When YbSb2S4 (Pnma) is calculated with DFT (r2SCAN), the distance between the nearest antimony and sulfur atoms is 2.43 angstrom and the distance between the nearest ytterbium and sulfur atoms is 2.80 angstrom.
We ran DFT (r2SCAN) on ScHfInGa (P4mm) and found that its distance between the nearest hafnium and gallium atoms is 2.91 angstrom, its distance between the nearest scandium and gallium atoms is 2.91 angstrom and its shortest In–In distance is 3.07 angstrom.
We ran DFT (r2SCAN) on GdFrO2 (P63/mmc, No. 194) and found that its distance between the nearest gadolinium and oxygen atoms is 2.38 angstrom and its distance between the nearest francium and oxygen atoms is 3.15 angstrom.
When Ag2Rb2F5 (P4/mmm, No. 123) is calculated with DFT (r2SCAN), the distance between the nearest silver and fluorine atoms is 2.19 angstrom and the distance between the nearest rubidium and fluorine atoms is 2.83 angstrom.
We ran DFT (r2SCAN) on Al3IrY2 (P63/mmc, No. 194) and found that its distance between the nearest iridium and aluminum atoms is 2.67 angstrom and its distance between the nearest yttrium and aluminum atoms is 3.10 angstrom.
When HgCuLi2F8 (C2/m, No. 12) is calculated with DFT (r2SCAN), the distance between the nearest copper and fluorine atoms is 1.78 angstrom, the distance between the nearest lithium and fluorine atoms is 1.93 angstrom and the distance between the nearest mercury and fluorine atoms is 2.04 angstrom.
We ran r2SCAN+rVV10 on La8IrAs3Te4 (R-3m) and found that its distance between the nearest lanthanum and iridium atoms is 2.94 angstrom, its distance between the nearest lanthanum and arsenic atoms is 3.05 angstrom and its distance between the nearest lanthanum and tellurium atoms is 3.27 angstrom.
When C13H10BrN3O3 (P-1, No. 2) is calculated with r2SCAN+rVV10, the distance between the nearest hydrogen and nitrogen atoms is 1.04 angstrom, the distance between the nearest carbon and hydrogen atoms is 1.08 angstrom, the distance between the nearest carbon and oxygen atoms is 1.22 angstrom, the distance between the nearest carbon and nitrogen atoms is 1.33 angstrom, the shortest C–C distance is 1.38 angstrom and the distance between the nearest carbon and bromine atoms is 1.88 angstrom.
We ran r2SCAN+U on BaCu(CO3)2 (P-1) and found that its distance between the nearest carbon and oxygen atoms is 1.26 angstrom, its distance between the nearest copper and oxygen atoms is 1.93 angstrom and its distance between the nearest barium and oxygen atoms is 2.72 angstrom.
When RhMgCa4 (C2/c, No. 15) is calculated with DFT (r2SCAN), the distance between the nearest calcium and rhodium atoms is 2.86 angstrom and the distance between the nearest calcium and magnesium atoms is 3.41 angstrom.
We ran DFT (r2SCAN) on Zn4AgLa2Si3 (P-4m2, No. 115) and found that its distance between the nearest zinc and silicon atoms is 2.43 angstrom, its distance between the nearest silver and zinc atoms is 2.55 angstrom and its distance between the nearest lanthanum and silicon atoms is 3.23 angstrom.
When CdInF5 (C2/c) is calculated with DFT (r2SCAN), the distance between the nearest indium and fluorine atoms is 2.04 angstrom and the distance between the nearest cadmium and fluorine atoms is 2.14 angstrom.
We ran DFT (r2SCAN) on Cu4SrSbP2 (P4/mmm, No. 123) and found that its distance between the nearest copper and phosphorus atoms is 2.29 angstrom, its distance between the nearest copper and antimony atoms is 2.68 angstrom and its distance between the nearest strontium and phosphorus atoms is 3.22 angstrom.
We ran DFT (r2SCAN) on ScY2Ca3Se6 (C2/m, No. 12) and found that its distance between the nearest scandium and selenium atoms is 2.81 angstrom, its distance between the nearest yttrium and selenium atoms is 2.86 angstrom and its distance between the nearest calcium and selenium atoms is 2.90 angstrom.
When KCaCrO4 (P21/m) is calculated with r2SCAN+U, the distance between the nearest chromium and oxygen atoms is 1.69 angstrom, the distance between the nearest calcium and oxygen atoms is 2.34 angstrom and the distance between the nearest potassium and oxygen atoms is 2.70 angstrom.
We ran DFT (r2SCAN) on Sc5Sb4Se (Immm, No. 71) and found that its distance between the nearest scandium and selenium atoms is 2.84 angstrom and its distance between the nearest scandium and antimony atoms is 2.89 angstrom.
When Ir2Nb2La (I4/mmm, No. 139) is calculated with DFT (r2SCAN), the distance between the nearest niobium and iridium atoms is 2.58 angstrom and the distance between the nearest lanthanum and iridium atoms is 3.45 angstrom.
When Ag4Au4Bi (I4/mmm) is calculated with DFT (r2SCAN), the shortest Au–Au distance is 2.85 angstrom, the shortest Ag–Ag distance is 2.87 angstrom and the distance between the nearest gold and bismuth atoms is 3.00 angstrom.
We ran DFT (r2SCAN) on Zn2Pd7Ca3 (R-3m, No. 166) and found that its distance between the nearest palladium and zinc atoms is 2.55 angstrom, its shortest Pd–Pd distance is 2.71 angstrom, its distance between the nearest calcium and palladium atoms is 3.14 angstrom and its distance between the nearest calcium and zinc atoms is 3.17 angstrom.
We ran r2SCAN+rVV10 on InTlCs2Br6 (Fm-3m, No. 225) and found that its distance between the nearest indium and bromine atoms is 2.67 angstrom, its distance between the nearest thallium and bromine atoms is 3.08 angstrom and its distance between the nearest cesium and bromine atoms is 4.07 angstrom.
When Sr2Mg17 (R-3m) is calculated with DFT (r2SCAN), the shortest Mg–Mg distance is 3.02 angstrom and the distance between the nearest strontium and magnesium atoms is 3.68 angstrom.
When C8H12CuN6O6S2 (P21/c, No. 14) is calculated with r2SCAN+rVV10, the distance between the nearest carbon and hydrogen atoms is 1.09 angstrom, the distance between the nearest oxygen and nitrogen atoms is 1.22 angstrom, the distance between the nearest carbon and nitrogen atoms is 1.30 angstrom, the distance between the nearest carbon and sulfur atoms is 1.71 angstrom and the distance between the nearest copper and nitrogen atoms is 1.96 angstrom.
We ran r2SCAN+U on CeBi2MnO6 (R3) and found that its distance between the nearest manganese and oxygen atoms is 2.16 angstrom, its distance between the nearest cerium and oxygen atoms is 2.21 angstrom and its distance between the nearest bismuth and oxygen atoms is 2.25 angstrom.
We ran DFT (r2SCAN) on MnCoRbSe3 (P21/m, No. 11) and found that its distance between the nearest cobalt and selenium atoms is 2.38 angstrom, its distance between the nearest manganese and selenium atoms is 2.52 angstrom and its distance between the nearest rubidium and selenium atoms is 3.40 angstrom.